When Ir-on-Ir(111) thermal ALD (Ir(hfac)(CO)2 → H2O2) (doses: 10 Pa for 2 s then 100 Pa for 10 s, with 5 s purges, hfac: hexafluoroacetylacetonate) is calculated with a mean-field microkinetic model on RPBE//rev-vdW-DF2 (worse than guessing on published processes) (remark: this model missed its lab check; the model has no sink for the precursor's carbon, so any that stays limits growth; etching; that may be false, as this functional puts deposition too far uphill; etching may be this functional's error), the net growth per cycle of iridium at a deposition temperature of 100 °C is -0.36 atoms/nm², the net growth per cycle of iridium at a deposition temperature of 200 °C is -8.8 atoms/nm², the net growth per cycle of iridium at a deposition temperature of 300 °C is -62 atoms/nm² and the net growth per cycle of iridium at a deposition temperature of 400 °C is -220 atoms/nm².